Simulation summary

With DFT-HSE06, we obtain for an Ar interstitial defect in ScAl7N8 in Cm (ordered alloy) (remark: the guest may have taken a host atom's site) an Ar–Al nearest-neighbour bond length for charge +3 of 2.41 Å and an Ar–Al nearest-neighbour bond length for charge +2 of 2.41 Å.

With DFT-r2SCAN, we obtain for an Ar interstitial defect in InAlP2 in P-4m2 an Ar–Al nearest-neighbour bond length for charge +2 of 2.53 Å and an Ar–Al nearest-neighbour bond length for charge 0 of 2.57 Å.